DFT results

[LDA] Ca8As5S in #82: density of states within about 0.4 eV of the Fermi energy = 0.486 states/eV per atom